compound	case	functional	remark	isotropic hyperfine parameter a for ²⁷Al [MHz]	²⁷Al anisotropic hyperfine constant b (A∥ = a + 2b) [MHz]
sapphire (aluminium oxide)	La–La complex (La_Al–La_Al), charge +1, spin 1/2, about C1 symmetry, nucleus: Al with 6 O at 1.85 to 1.99 Å, 1.87 Å from the atom with the most spin	r²SCAN on HSE06 geometries	the isotropic part lacks core polarization	-10.1	0.58
aluminium nitride	vacancy–Mg complex (V_N–Mg_Al), charge +1, spin 1/2, about Cs symmetry, nucleus: Al with 3 N at 1.83 to 1.85 Å, with the most spin, mean of 2 alike	HSE06	the isotropic part lacks core polarization	59.5	13.6